Simulation summary

According to r²SCAN, BiTi$_{4}$N$_{2}$S (space group P-6m2) has a plasma frequency ω$_{p}$ of 4.32 eV, a Fermi velocity v$_{F}$ (rms) of 4.69 ×10⁵ m/s, a ρ$_{0}$ × λ of 12.8 ×10⁻¹⁶ Ω m², a ħω_p,min of 3.51 eV, a largest intraband plasma frequency of 4.68 eV and a product of resistivity and electron mean free path along the most favourable axis of 10.6 ×10⁻¹⁶ Ω m².

At the r2SCAN+rVV10 level, CaEuSb (space group I4/mmm) shows a magnetization M of 0.00 μB per atom.